{"formula": "isolated Mn atom on substrate-free 1T-PtSe₂ single layer with a cross-layer Se vacancy pair on nearest-neighbour top and bottom sites", "xc": "rev-vdW-DF2 on r2SCAN+rVV10 geometries", "remark": "the same calculation in r2SCAN+rVV10 missed its lab check; a lower state that displaces an atom of the sheet isn't counted", "adsorption energy at the most stable site, relative to the isolated atom (positive = bound) [eV]": 4.03, "energy at the most stable site relative to an adatom on the pristine sheet [eV]": -2.12}
{"formula": "Cu (copper)", "sg": "Fm3̄m, No. 225", "case": "Al_Cu + H_i defect complex, 108-site supercell, 3.14 Å apart, sharing 3 host neighbours, H beside 6 Cu", "xc": "r²SCAN", "remark": "not checked against measurements", "binding energy (positive for attraction) [eV]": -0.012}
{"formula": "one In atom on free-standing monolayer 1T-ZrS2 with two S vacancies, one in each face and as close as they can be", "xc": "RPBE on r2SCAN+rVV10 geometries", "remark": "the same calculation in r2SCAN+rVV10 missed its lab check; the empty opening is metastable", "adsorption energy at the most stable site, relative to the isolated atom (positive = bound) [eV]": 1.70, "relative energy of the permeation transition state (reference: isolated atom) [eV]": -0.19, "energy at the most stable site relative to an adatom on the pristine sheet [eV]": 0.29, "energy of the penetration transition state referenced to the adatom on the pristine sheet [eV]": 1.81}
{"formula": "Al (aluminum)", "sg": "Fm3̄m, No. 225", "case": "complex of substitutional Cu_Al with off-centre S_Al, 108-site supercell, 2.34 Å apart, on lattice sites 2.82 Å apart, sharing no host neighbours, S beside 4 Al", "xc": "r²SCAN", "remark": "this method missed its lab check on indium's pairs in Cu and Ag; may include binding to the vacancy beside S; may not be converged with the k-mesh", "binding energy (positive for attraction) [eV]": 0.121}
{"formula": "lone rhodium atom on a free-standing one-layer h-BN membrane with a 21.8° pentagon/heptagon tilt grain boundary of the N-N bonded type", "xc": "HSE06+rVV10 on r2SCAN+rVV10 geometries", "remark": "the same calculation in r2SCAN+rVV10 missed its lab check", "adsorption energy at the most stable site, relative to the isolated atom (positive = bound) [eV]": 1.27, "energy at the most stable site relative to an adatom on the pristine sheet [eV]": -0.31}
{"formula": "one Pd atom on a free-standing GaS monolayer missing one S atom from its upper face", "xc": "HSE06+rVV10 on r2SCAN+rVV10 geometries", "remark": "the same calculation in r2SCAN+rVV10 missed its lab check", "adsorption energy at the most stable site, relative to the isolated atom (positive = bound) [eV]": 4.44, "relative energy of the permeation transition state (reference: isolated atom) [eV]": -1.50, "energy at the most stable site relative to an adatom on the pristine sheet [eV]": -2.57, "energy of the penetration transition state referenced to the adatom on the pristine sheet [eV]": 0.38}
{"formula": "one Li atom on a free-standing 1H-WSe₂ monolayer with a top-bottom Se vacancy pair at the closest possible separation", "xc": "HSE06+rVV10 on r2SCAN+rVV10 geometries", "remark": "the same calculation in r2SCAN+rVV10 missed its lab check", "adsorption energy at the most stable site, relative to the isolated atom (positive = bound) [eV]": 2.31, "energy at the most stable site relative to an adatom on the pristine sheet [eV]": -1.13}
{"formula": "Mn adatom on free-standing graphene with a hexavacancy (one six-membered ring missing) whose 6 rim atoms are replaced by N", "xc": "HSE06+rVV10 on r2SCAN+rVV10 geometries", "remark": "the same calculation in r2SCAN+rVV10 missed its lab check", "adsorption energy at the most stable site, relative to the isolated atom (positive = bound) [eV]": 4.10, "energy at the most stable site relative to an adatom on the pristine sheet [eV]": -4.06}
{"formula": "lone sodium atom on a free-standing one-layer h-BN membrane with a 21.8° pentagon/heptagon tilt grain boundary of the N-N bonded type", "xc": "RPBE on r2SCAN+rVV10 geometries", "remark": "the same calculation in r2SCAN+rVV10 missed its lab check", "adsorption energy at the most stable site, relative to the isolated atom (positive = bound) [eV]": -0.03, "relative energy of the permeation transition state (reference: isolated atom) [eV]": 5.16, "energy at the most stable site relative to an adatom on the pristine sheet [eV]": 0.01, "energy of the penetration transition state referenced to the adatom on the pristine sheet [eV]": 5.14}
{"formula": "one tantalum atom on free-standing monolayer 1H-MoS₂ with one molybdenum vacancy", "xc": "HSE06+rVV10 on r2SCAN+rVV10 geometries", "remark": "the same calculation in r2SCAN+rVV10 missed its lab check", "adsorption energy at the most stable site, relative to the isolated atom (positive = bound) [eV]": 17.04, "energy at the most stable site relative to an adatom on the pristine sheet [eV]": -14.12}
{"formula": "one Ir atom on free-standing monolayer 1H-MoTe2 with one Mo vacancy", "xc": "r2SCAN+rVV10", "remark": "this method missed its lab check", "adsorption energy at the most stable site, relative to the isolated atom (positive = bound) [eV]": 9.76, "relative energy of the permeation transition state (reference: isolated atom) [eV]": -4.98, "energy relative to bulk Ir at its deepest site [eV]": -2.17, "energy of the penetration transition state referenced to bulk Ir [eV]": 2.60, "energy at the most stable site relative to an adatom on the pristine sheet [eV]": -6.31, "energy of the penetration transition state referenced to the adatom on the pristine sheet [eV]": -1.53}
{"formula": "one Ti atom on a free-standing 1H-WS₂ monolayer with a top-bottom S vacancy pair at the closest possible separation", "xc": "RPBE on r2SCAN+rVV10 geometries", "remark": "the same calculation in r2SCAN+rVV10 missed its lab check", "adsorption energy at the most stable site, relative to the isolated atom (positive = bound) [eV]": 4.03, "relative energy of the permeation transition state (reference: isolated atom) [eV]": 0.62, "energy at the most stable site relative to an adatom on the pristine sheet [eV]": -2.48, "energy of the penetration transition state referenced to the adatom on the pristine sheet [eV]": 2.16}
{"formula": "one Pd atom on free-standing pristine monolayer 1H-WSe2", "xc": "rev-vdW-DF2 on r2SCAN+rVV10 geometries", "remark": "the same calculation in r2SCAN+rVV10 missed its lab check", "adsorption energy at the most stable site, relative to the isolated atom (positive = bound) [eV]": 1.96, "relative energy of the permeation transition state (reference: isolated atom) [eV]": 1.77}
{"formula": "one Mn atom on free-standing monolayer 1H-WSe2 with two neighbouring empty Se columns", "xc": "rev-vdW-DF2 on r2SCAN+rVV10 geometries", "remark": "the same calculation in r2SCAN+rVV10 missed its lab check", "adsorption energy at the most stable site, relative to the isolated atom (positive = bound) [eV]": 2.91, "relative energy of the permeation transition state (reference: isolated atom) [eV]": -2.16, "energy at the most stable site relative to an adatom on the pristine sheet [eV]": -2.55, "energy of the penetration transition state referenced to the adatom on the pristine sheet [eV]": -1.80}
{"formula": "single Ir atom on freestanding pristine monolayer 1T-HfSe₂", "xc": "rev-vdW-DF2 on r2SCAN+rVV10 geometries", "remark": "the same calculation in r2SCAN+rVV10 missed its lab check", "adsorption energy at the most stable site, relative to the isolated atom (positive = bound) [eV]": 5.39, "relative energy of the permeation transition state (reference: isolated atom) [eV]": -4.35}
{"formula": "one Pd atom on free-standing graphene with a divacancy whose 4 rim atoms are replaced by N and O in turn", "xc": "r2SCAN+rVV10", "remark": "this method missed its lab check", "adsorption energy at the most stable site, relative to the isolated atom (positive = bound) [eV]": 2.05, "energy relative to bulk Pd at its deepest site [eV]": 2.39, "energy at the most stable site relative to an adatom on the pristine sheet [eV]": -0.53}
{"formula": "one Cr atom on free-standing monolayer h-BN with a four-atom hole (one N and its three neighbours) whose 6 rim atoms each carry one H", "xc": "r2SCAN+rVV10", "remark": "this method missed its lab check", "adsorption energy at the most stable site, relative to the isolated atom (positive = bound) [eV]": 0.31, "relative energy of the permeation transition state (reference: isolated atom) [eV]": 0.80, "energy relative to bulk Cr at its deepest site [eV]": 3.44, "energy of the penetration transition state referenced to bulk Cr [eV]": 4.55, "energy at the most stable site relative to an adatom on the pristine sheet [eV]": -0.05, "energy of the penetration transition state referenced to the adatom on the pristine sheet [eV]": 1.06}
{"formula": "single Co atom on suspended monolayer h-BN with a B monovacancy, 4% biaxial tension applied", "xc": "HSE06+rVV10 on r2SCAN+rVV10 geometries", "remark": "the same calculation in r2SCAN+rVV10 missed its lab check", "adsorption energy at the most stable site, relative to the isolated atom (positive = bound) [eV]": 8.30, "energy at the most stable site relative to an adatom on the pristine sheet [eV]": -7.91}
{"formula": "single Pd atom on freestanding pristine monolayer 1T-HfS₂", "xc": "rev-vdW-DF2 on r2SCAN+rVV10 geometries", "remark": "the same calculation in r2SCAN+rVV10 missed its lab check", "adsorption energy at the most stable site, relative to the isolated atom (positive = bound) [eV]": 3.41}
{"formula": "one Ga atom on free-standing monolayer 1T-ZrS2 with one S vacancy in the upper face", "xc": "r2SCAN+rVV10", "remark": "this method missed its lab check; a site away from the opening is lower", "adsorption energy at the most stable site, relative to the isolated atom (positive = bound) [eV]": 2.41, "energy relative to bulk Ga at its deepest site [eV]": 0.62, "energy at the most stable site relative to an adatom on the pristine sheet [eV]": 0.07}
{"formula": "one Hf atom on a perfect hexagonal SiO₂ bilayer sheet without a substrate", "xc": "r2SCAN+rVV10", "remark": "this method missed its lab check; a lower state that displaces an atom of the sheet isn't counted", "adsorption energy at the most stable site, relative to the isolated atom (positive = bound) [eV]": 1.92, "energy relative to bulk Hf at its deepest site [eV]": 4.77}
{"formula": "one Ni atom on a free-standing 1H-NbS₂ monolayer with a top-bottom S vacancy pair at the closest possible separation", "xc": "RPBE on rev-vdW-DF2 geometries", "remark": "the same calculation in r2SCAN+rVV10 missed its lab check", "adsorption energy at the most stable site, relative to the isolated atom (positive = bound) [eV]": 4.06, "relative energy of the permeation transition state (reference: isolated atom) [eV]": -2.88, "energy at the most stable site relative to an adatom on the pristine sheet [eV]": -0.34, "energy of the penetration transition state referenced to the adatom on the pristine sheet [eV]": 0.84}
{"formula": "one molybdenum atom on an unsupported 1T-phase PtS₂ monolayer with one sulfur vacancy on the upper side", "xc": "HSE06+rVV10 on r2SCAN+rVV10 geometries", "remark": "the same calculation in r2SCAN+rVV10 missed its lab check; a lower state that displaces an atom of the sheet isn't counted", "adsorption energy at the most stable site, relative to the isolated atom (positive = bound) [eV]": 3.99, "energy at the most stable site relative to an adatom on the pristine sheet [eV]": -2.51}
{"formula": "single Ga atom on a pristine 2D GaSe sheet, one monolayer thick and freestanding", "xc": "r2SCAN+rVV10", "remark": "this method missed its lab check; may not be converged", "adsorption energy at the most stable site, relative to the isolated atom (positive = bound) [eV]": 0.78, "relative energy of the permeation transition state (reference: isolated atom) [eV]": 0.69, "energy relative to bulk Ga at its deepest site [eV]": 2.25, "energy of the penetration transition state referenced to bulk Ga [eV]": 3.72}